Simulation summary

formula; symmetry; functional; calculated band gap [eV]
Ba₂LuInO₅; #8; DD-RSH-CAM; 5.30